Simulation summary

RPBE ΔSCF on r²SCAN+rVV10 geometries predicts that a C atom (in CO; bonded to O, and to Ir of the surface; one of 2 alike) of reacted dicobalt hexacarbonyl tert-butylacetylene (split into C10H9Co2O4 (on Ir), 2 × CO (on Ir) and H (on Ir)) on clean (111) surface of iridium (0.63 nm⁻² coverage) (remark: not checked against measurements; other products may be lower) has a core-level C 1s binding-energy shift (relative to C bonded to O and Co in gaseous CCTBA, a mean over 6 such atoms, after adding the adsorbate-free surface's work function) of -1.45 eV. PBEsol ΔSCF on r²SCAN+rVV10 geometries predicts that a C atom (bonded to O and Co; C-O 1.14 Å, C-Co 1.78 Å) of intact adsorbed Co(CO)3(NO) on hydroxylated (-111) surface of monoclinic HfO2 with 2.3 terminal and 2.3 bridging OH groups per nm² (0.76 nm⁻² coverage) (remark: not checked against measurements; a bond of the surface opens; less sure, as electrons probably drifted into a level that the hole pulls down) has a core-level C 1s binding-energy shift (relative to C bonded to O and Co in gaseous Co(CO)3(NO)) of -1.97 eV.